DFT results

At the r2SCAN level, Zr4Sb3 (space group I-43d) shows a B0 of 111 GPa.